First-principles data

Compound  Space group  System  Functional  Remark  Result
CrGe₂S₃  Immm  -1.2% uniaxial strain along [001]  DFT-LDA  -  density of states within about 0.2 eV of the Fermi level 0.259 states/eV per atom; spin polarisation near the Fermi level 99.85 %; largest spin moment on one atom 3.933 μB
VSe₂  -  two-dimensional structure  DFT (PBEsol)  -  net magnetic moment 0.12 μB per atom
GaB3N2As2  Pmm2  -  rev-vdW-DF2  doubtful: the gap is so narrow that the bands may be inverted  hole mass (harmonic mean over directions) 0.310 m_e
Cr₄CN₃  Pm3̄m  -  DFT (PBEsol)  not the ground state  volume 8.3 Å³ per atom